Calculated properties

We ran r²SCAN on Ir1 Ni1 (No. 62) and found that its computed band gap is 0.00 eV.
When Ge3 Nb5 (No. 140) is calculated with r²SCAN, the CIELAB lightness is 76, the CIELAB red-green coordinate a* is 2, the CIELAB b* (+ yellow, − blue) is 2 and the C*_ab is 3.
When Po1 Rb2 (No. 225) is calculated with HSE, the computed lowest direct bandgap is 2.37 eV, the bandgap calculated with spin–orbit coupling (SOC) is 1.57 eV and the computed min. direct gap (incl. SOC) is 1.76 eV.
We ran r2SCAN+rVV10 on C2H7N7 (No. 62) and found that its closest H–N contact distance is 1.02 angstrom, its closest C–H contact distance is 1.09 angstrom, its closest C–N contact distance is 1.31 angstrom and its N–N nearest-neighbor distance is 1.31 angstrom.
We ran r2SCAN+rVV10 on Ag1 Ba1 La1 S2 Te1 (No. 63) and found that its formation enthalpy is -1.76 eV atom⁻¹.
When Pt1 Sn1 Y1 (No. 62) is calculated with r²SCAN, the Sn 5p orbital occupancy per atom is 3.0 and the band center ε_5p − E_F of occupied Sn states is -3.15 eV.
When Ba1 In1 Ni1 (No. 11) is calculated with r2SCAN+rVV10, the density of states at the Fermi energy is 0.64 per eV per atom.
When LuCo6Ge6 (P6/mmm) is calculated with r²SCAN, the imaginary part of the dielectric constant due to interband transitions at 3 eV is 15 and the imaginary part of the dielectric constant due to interband transitions at 5 eV is 14.
When Fe1 O12 P3 Sr1 Ti1 (No. 161) is calculated with HSE, the computed band gap is 4.05 eV.
When F1 Ni1 O3 Sr2 (No. 107) is calculated with r2SCAN+U, the imaginary part of the dielectric constant due to interband transitions at 0.5 eV is 10, the imaginary part of the dielectric constant due to interband transitions at 0.75 eV is 15, the imaginary part of the dielectric constant due to interband transitions at 1 eV is 5.7, the imaginary part of the dielectric constant due to interband transitions at 1.25 eV is 2.6, the imaginary part of the dielectric constant due to interband transitions at 1.5 eV is 1.9 and the imaginary part of the dielectric constant due to interband transitions at 2 eV is 0.91.
We ran r²SCAN on Ca1 Cu2 Ga2 Sr1 (No. 164) and found that its average QTAIM charge of Sr is 1.36 e, its average QTAIM charge of Ca is 1.37 e, its average QTAIM charge of Cu is -0.75 e and its average QTAIM charge of Ga is -0.62 e.
When Nb2 O13 Se4 (No. 7) is calculated with r2SCAN shifted to the HSE06 gap, the long-wavelength refractive index is 2.04, the optical permittivity ε_opt is 4.17, the refractive index n (λ = 589 nm) is 2.11, the double refraction at long wavelengths is 0.093, the birefringence Δn at 589 nm is 0.107 and the V-number is 23.
When Ca8 In2 N4 Si1 (No. 72) is calculated with r2SCAN shifted to the HSE06 gap, the computed absorption onset relative to the band gap is 0.17 eV, the optical absorption edge at 10 μm⁻¹ (direct transitions only) is 0.79 eV, the direct contribution to the absorption coefficient at 589 nm is 52 per μm and the theoretical maximum power conversion efficiency of a 0.5 μm thick solar cell from direct absorption is 10.7 %.
We ran r²SCAN on Bi2 O4 Te1 Y1 (No. 123) and found that its modulus of rigidity is 33.5 GPa, its Young's modulus E is 86.1 GPa, its negative ratio of transverse to axial strain is 0.29, its density ρ is 7.69 g/cm3, its bulk modulus (K) is 60.5 GPa and its universal anisotropy index (5G_V/G_R + K_V/K_R − 6) is 1.8.
We ran r²SCAN on Al1 Ru5 Sc4 (No. 123) and found that its bare intraband plasma frequency ħω_p is 6.10 eV, its lowest of the three principal unscreened plasma energies is 4.86 eV, its lowest plasmon energy is 11.72 eV, its total solar absorptance of an opaque surface is 39 %, its luminous transmittance of a 10 nm thick film is 39 % and its spectral width of the indefinite-permittivity range is 0.00 eV.
We ran r²SCAN on L12 VCo3 and found that its formation enthalpy is -0.04 eV atom⁻¹.
We ran r²SCAN on Co1 Ga1 Ir1 Nb1 (No. 119) and found that its bare intraband plasma frequency ħω_p is 2.44 eV, its lowest of the three principal unscreened plasma energies is 1.68 eV, its lowest plasmon energy is 16.35 eV, its total solar absorptance of an opaque surface is 43 %, its luminous transmittance of a 10 nm thick film is 16 % and its spectral width of the indefinite-permittivity range is 0.00 eV.
We ran r²SCAN on Co2Pd (P-3m1) and found that its magnitude of the Pd quadrupole coupling constant is 69.9 MHz and its highest nuclear quadrupole resonance frequency of palladium is 21.0 MHz.
When Li2 Pd2 Sc1 Sn2 Y1 (No. 115) is calculated with r²SCAN, the computed lowest direct bandgap is 0.52 eV and the bandgap calculated with spin–orbit coupling (SOC) is 0.33 eV.
When Ti3Ta2Al2 (R-3m) is calculated with r²SCAN, the average QTAIM charge of Ti is 0.98 e, the average QTAIM charge of Ta is -0.73 e and the average QTAIM charge of Al is -0.73 e.
When CeCu2NpO2S2 (P4mm) is calculated with r²SCAN, the average QTAIM charge of Ce is 2.01 e, the average QTAIM charge of Cu is 0.43 e, the average QTAIM charge of Np is 2.04 e, the average QTAIM charge of O is -1.32 e and the average QTAIM charge of S is -1.13 e.
When Na2Mn(NH2)4 (P21/c) is calculated with r²SCAN, the volume is 9.3 Å3/atom.
We ran r2SCAN+rVV10 shifted to the HSE06 gap on Cd1 Cl6 Ho1 Na1 (No. 163) and found that its long-wavelength refractive index is 1.75, its optical permittivity ε_opt is 3.05, its refractive index n (λ = 589 nm) is 1.77, its double refraction at long wavelengths is 0.022, its birefringence Δn at 589 nm is 0.025 and its V-number is 40.
We ran r²SCAN on Ba1 In2 Rh2 (No. 12) and found that its Ba 5p orbital occupancy per atom is 5.9, its band center ε_5p − E_F of occupied Ba states is -13.54 eV, its Rh 4d orbital occupancy per atom is 8.5, its band center ε_4d − E_F of occupied Rh states is -2.13 eV, its In 5s orbital occupancy per atom is 1.3 and its band center ε_5s − E_F of occupied In states is -5.67 eV.
We ran r²SCAN on Ag1 Au1 Zn6 (No. 187) and found that its modulus of rigidity is 42.2 GPa, its Young's modulus E is 112 GPa, its negative ratio of transverse to axial strain is 0.33, its density ρ is 9.79 g/cm3, its bulk modulus (K) is 110 GPa and its universal anisotropy index (5G_V/G_R + K_V/K_R − 6) is 0.06.
We ran r2SCAN+rVV10 on Cs2Sc2NpTe6 (C2/m) and found that its average QTAIM charge of Cs is 0.78 e, its average QTAIM charge of Sc is 1.71 e, its average QTAIM charge of Np is 1.71 e and its average QTAIM charge of Te is -1.11 e.
We ran r²SCAN on Bi2 O7 Te2 (No. 12) and found that its elastic constant C46 is 0.7 GPa.
When Pd3Hg (I4/mmm) is calculated with r²SCAN, the imaginary part of the dielectric constant due to interband transitions at 3 eV is 10 and the imaginary part of the dielectric constant due to interband transitions at 5 eV is 5.1.
We ran r²SCAN on Ir2 La1 Si4 (No. 62) and found that its formation enthalpy is -0.77 eV atom⁻¹.
When LiSH (lithium hydrosulfide) (No. 40) is calculated with r²SCAN, the average QTAIM charge of Li is 0.89 e, the average QTAIM charge of H is -0.04 e and the average QTAIM charge of S is -0.85 e.
When Cu2 Y3 Zn4 (No. 12) is calculated with r²SCAN, the CIELAB lightness is 86, the CIELAB red-green coordinate a* is -4, the CIELAB b* (+ yellow, − blue) is 26 and the C*_ab is 27.
When Br4 I2 K2 Zr1 (No. 12) is calculated with r2SCAN+rVV10, the K 3p orbital occupancy per atom is 6.0, the barycentre of the filled part of the K 3p band referenced to the valence band edge E_v is -12.52 eV, the Zr 4d orbital occupancy per atom is 2.5, the I 5p orbital occupancy per atom is 5.4, the barycentre of the filled part of the I 5p band referenced to the valence band edge E_v is -0.94 eV and the Br 4p orbital occupancy per atom is 5.5.